Computed values

rock-salt gallium arsenide (Fm$\bar{3}$m)
functional: LAK
heat of formation: 0.1 eV per atom
experimental value: GaAs (F-43m): formation enthalpy = -71 kJ/mol (298 K)

ordered Sn$_{0.5}$Si$_{0.5}$O$_2$ (I$\bar{4}$m2)
functional: r²SCAN
conduction-band effective mass: 0.32 m0

NbWS4 (P-3m1), -1.5% biaxial strain in the (0001) plane
functional: PBE+D3(BJ)
near-Fermi-level density of states (DOS, window half-width ≈ 0.4 eV): 0.349 states/eV per atom
strain energy per atom: 7.364 meV per atom
avg. in-plane stress (+ = tension): -4.255 GPa

zircon-type hafnium silicate, +1.2% strain applied along the [100] axis
functional: PBE
lowest optical phonon frequency at Γ (imaginary shown as negative): 146.7 1/cm

B2 CoHf (Pm-3m)
functional: MACE-MPA-0 (machine-learned potential)
remark: not the ground state; without LO-TO splitting
highest-frequency Γ mode without LO–TO splitting: 132 1/cm

cubic aluminum arsenide, +2.25% biaxial strain parallel to (001)
functional: PBEsol
static relative permittivity: 12
experimental value: unstrained AlAs (zincblende, F-43m): static permittivity = 10.1 (300 K)

MnRh (Pm$\bar{3}$m), +1% biaxial strain parallel to (001)
functional: PBEsol
theoretical band-gap energy: 0.0 eV

chalcopyrite copper gallium diselenide (I$\bar{4}$2d), +1.5% biaxial strain parallel to (001)
functional: MACE-MPA-0+D3(BJ) (machine-learned potential)
lowest optical phonon frequency at Γ (imaginary shown as negative): 60.91 1/cm

WCu (P4/nmm)
functional: PET-OMat-S (machine-learned potential)
lowest optical phonon frequency at Γ (imaginary shown as negative): 21.96 1/cm

TaSi$_3$C$_2$Ge$_2$ (Cmm2)
functional: r²SCAN
heat of formation: 0.3 eV per atom

LiNbF$_3$ (P6$_3$/mmc)
functional: AM05
remark: doubtful: it includes the strain energy of another functional's geometry
heat of formation: -2.0 eV per atom

NaAg$_4$I$_5$ (C2/m)
functional: PET-MAD-S 1.6 (machine-learned potential)
lowest optical phonon frequency at Γ (imaginary shown as negative): 30.85 1/cm

CoAgCu (Imm2), pressure: 3 GPa
functional: PBEsol
distance from copper to the furthest atom in its first coordination sphere: 2.888 angstrom
ΔV/V$_0$: -1.838 %

BaSrHf2O6 (Imm2)
functional: SevenNet-l3i5 (machine-learned potential)
remark: without LO-TO splitting
highest-frequency Γ mode without LO–TO splitting: 789 1/cm

Li$_2$MnV$_3$O$_8$ (P6$_3$mc), applied [1$\bar{1}$00]–[0001] shear of +4.5%
functional: PBE
magnetic moment per atom: 0.6 μ_B/atom

InCuO (C2/c), pressure: 5 GPa
functional: SCAN
remark: doubtful: the average over energy may be far from the value at the Fermi level itself, and can even change the other way
near-Fermi-level density of states (DOS, window half-width ≈ 0.4 eV): 0.172 states/eV per atom